Calculated properties

Crystal  Case  Functional  Remark  Log10 of the rate of crossing the barrier in s⁻¹ (from the gas at 1 Torr, per free site, 250 °C)  Log10 of the rate of crossing the barrier in s⁻¹ (from the gas at 1 Torr, per free site, 600 °C)  Log10 of the rate constant of crossing the barrier in s⁻¹ (from the adsorbed state, 25 °C)  Log10 of the rate constant of crossing the barrier in s⁻¹ (from the adsorbed state, 250 °C)  Log10 of the rate constant of crossing the barrier in s⁻¹ (from the adsorbed state, 600 °C)
bare m-HfO₂(001) surface  etch step CF3I(g) → CF3 (on 1 O) + I (on 2 Hf), with the surface's O-Hf and Hf-O formed, and O-Hf and Hf-O parted (CF3I breaking its C-I bond), 1.06 nm^2 surface supercell  transition-state theory on r²SCAN+rVV10  not checked against measurements; the surface is metastable, as it has a lower form  -7.5  -3.9  -14.6  -3.0  3.1